Calculated properties

r2SCAN run on amorphous In-Ga oxide (In:Ga = 1:1), O atom (bonded to 3 In and 1 Ga; 3.23 Å from the defect) at an O vacancy (charge +2; the missing O was bonded to 1 In and 2 Ga; nearest metals In at 2.1 Å, Ga at 2.2 Å, Ga at 2.3 Å, Ga at 2.7 Å and Ga at 3.2 Å) (remark: such values missed their lab check; a learned potential made the glass; includes a lasting rearrangement of the glass; the sign means little, as η is near 1) finished: ¹⁷O C_Q = 2.07 MHz, electric-field-gradient (EFG) asymmetry η = 0.98
r2SCAN run on amorphous indium-zinc oxide (1:1 In:Zn), O atom (bonded to 1 In and 3 Zn at 1.96 to 2.17 Å), defect-free, melt-quenched sample 2 (remark: such values missed their lab check; a learned potential made the glass; the sign means little, as η is near 1) finished: ¹⁷O C_Q = 2.16 MHz, electric-field-gradient (EFG) asymmetry η = 0.99
RPBE run on asymmetric 48° grain boundary (0 -1 0)/(3 -2 0) in δ-Ni2Si (remark: not checked against measurements; may depend on the cell's size) finished: excess energy of the grain boundary per unit area = 0.81 J m-2
ωB97M-V//ωB97X-D3(BJ) run on the gas-phase dissociative electron attachment e⁻ + PH(NMe2) → P(NMe2) + H⁻ (remark: not checked against measurements) finished: reaction threshold energy from thermochemistry at 0 K = 2.33 eV
r2SCAN on HSE06 geometries run on β-Ga₂O₃ [C2/m], Co substituting for Ga, charge -1, spin 3/2, on the Ga site with 6 O at a mean 2.00 Å, about Cs symmetry, nucleus: Ga with 4 O at 1.81 to 1.87 Å, 3.34 Å from the atom with the most spin, mean of 2 alike finished: nuclear quadrupole coupling constant (NQCC) of gallium-69 = 19.0 MHz, local spin population from Voronoi analysis = 0.003 electrons
r2SCAN+rVV10 run on clean surface of amorphous Al₂O₃, ligand transfer O* + Hhfac → O-H* + hfac*, which hands hfac to a top Al atom (originally bonded to 3 O), lateral cell area of 1.11 nm² (remark: one patch of a glass that a learned potential made) finished: length of the newly formed O-Al bond in the product = 1.87 Å, length of the newly formed H-O bond in the product = 0.96 Å
transition-state theory on r2SCAN+rVV10 run on amorphous SiO2 of ordinary density, built by bond switching, one CH4 molecule (remark: not checked against measurements; the glass is a bond-switching model; uncertain by an order of magnitude or more; a real film may be far more permeable) finished: common logarithm of the infinite-dilution permeability in mol m⁻¹ s⁻¹ Pa⁻¹ at T = 25 °C (median of 5 supercells) = -40.0, common logarithm of the infinite-dilution permeability in mol m⁻¹ s⁻¹ Pa⁻¹ at T = 200 °C (median of 5 supercells) = -30.9, common logarithm of the infinite-dilution permeability in mol m⁻¹ s⁻¹ Pa⁻¹ at T = 400 °C (median of 5 supercells) = -26.2, common logarithm of the infinite-dilution permeability in mol m⁻¹ s⁻¹ Pa⁻¹ at T = 900 °C (median of 5 supercells) = -21.4
LAK on r2SCAN geometries run on In₂O₃ in the amorphous phase, O atom (bonded to 4 In at 2.09 to 2.24 Å), defect-free, melt-quenched sample 1 (remark: such values missed their lab check; a learned potential made the glass) finished: ¹⁷O C_Q = 2.83 MHz